* NiC2N2Se2 (C2/m): mBJ highest spin moment of any atom 1.592 μB
* Cd7ZnS2Se6 (Pm), neutral missing sulfur atom (next to 4 Cd), 32-site supercell, all Δμ = 0 relative to the elemental phases: DFT (PBEsol) energy of formation 2.64 eV
* MgSc2Ru4Al (P4/mmm), neutral scandium on the magnesium site, 32-site supercell, all Δμ = 0 relative to the elemental phases: r²SCAN-L (remark: doubtful: it includes the strain energy of another functional's geometry) energy of formation -1.46 eV
* ScCoFeGe2(100) surface (I-4m2), thickness t = 7.7 Å: r2SCAN meta-GGA (remark: doubtful) surface energy σ 1.49 J/m²
* Fe5Si(110) surface (P4/mmm), thickness t = 7.9 Å: HSE06 hybrid DFT near-Fermi-level density of states (DOS, window half-width ≈ 0.2 eV) 0.269 states/eV per atom, spin polarization near the Fermi level -14.49 %, highest spin moment of any atom 3.236 μB
* Pd5Se (C2/m), (010) surface, 10.8 Å film: r2SCAN meta-GGA vacuum work function 5.01 eV
* CaScPt2Al (I-4m2): r²SCAN+SOC mean atomic volume 20.3 A^3/atom
* Hf3Cu4Si2 (P-62m): r²SCAN-L mean atomic volume 15.0 A^3/atom
* Y2Au (Pnma), palladium-for-gold substitution, 1/8 substitution: r2SCAN meta-GGA lattice constant a 7.147 angstrom, b lattice parameter 4.964 angstrom, length of lattice vector c 8.904 angstrom, average distance from the dopant site to its 7 nearest neighbors 2.991 angstrom, ΔV/V (per-atom volumes) -0.413 %
* nickel nitride (P6322), manganese-for-nickel substitution, 1/18 substitution: PET-OMat-S (machine-learned potential) substitution energy -0.55 eV
* NiTl2PbO6 (C2), neutral Tl vacancy, 30-atom cell: r²SCAN+rVV10 near-Fermi-level density of states (DOS, window half-width ≈ 0.4 eV) 0.141 states/eV per atom, spin polarization near the Fermi level -39.20 %, total spin magnetic moment of the cell 3.002 μB, highest spin moment of any atom 0.820 μB
* thallium manganese chloride(001) surface (Pnma), thickness t = 7.2 Å: HSE12s magnetization M 1.00 μB/atom
* Ti6ZnGa (Pm-3): AM05 near-Fermi-level density of states (DOS, window half-width ≈ 0.4 eV) 1.172 states/eV per atom
* Sc4RhGa3(110) surface (P4/mmm), thickness t = 9.3 Å: r2SCAN meta-GGA average distance from each atom to its closest neighbor 2.811 angstrom, distance between the top and bottom atomic planes of the slab 7.232 angstrom, smallest interatomic separation 2.592 angstrom
* Ti2IrSi2 (P4/mbm), Au substituting for Ir, 1 in 8: r2SCAN meta-GGA substitution energy 1.85 eV
* Hf2TaAg (Ama2): PET-OMAD-S (machine-learned potential) Voigt–Reuss–Hill shear modulus 51.39 GPa, polycrystalline Young's modulus (Hill) 136.3 GPa, highest phonon frequency at q = 0 for the cell used in the calculation 202.3 cm^-1, ΔH_mix relative to Ta3Ag (Pm-3n) and Hf3Ag (Pm-3n) 15.81 meV atom⁻¹, Hill-averaged Poisson ratio 0.327, longitudinal sound speed in the polycrystalline material 3.765 km s⁻¹